crystal  space group  method  density [g/cm³]  energy above competing phases [meV/atom]  cohesive energy [eV/atom]
monoclinic Na2BaO4  C2/m, monoclinic  r²SCAN  3.99  25  3.78
cubic MnBa2Cl6  Fm-3m, cubic  GGA-PBE  3.79  104  3.83